We ran DFT-HSE06 on ScWN3 (Pm) and found that its electron effective mass m* is 0.30 m0.